{"compound": "Li₂HgSiTe₄", "space_group": "No. 121", "method": "r2SCAN", "atomic volume [Å³ per atom]": 31}
{"compound": "Zn₂NI", "space_group": "No. 156", "method": "PBE+rVV10L", "min. optical phonon freq. at Γ (imag. as negative) [cm^-1]": 61.55}
{"compound": "W4S3Se5", "space_group": "Pm", "method": "LDA", "atomic volume [Å³ per atom]": 19}
{"compound": "HfSiO₄", "space_group": "No. 65", "method": "PBE", "electron effective mass [mₑ]": 0.52}